First-principles data

* NbW9 [P2/m], (11-2) face: r²SCAN surface formation energy 3.4 J m⁻²
* Zr3P [Cmcm], (112) surface: r²SCAN surface formation energy 1.9 J m⁻²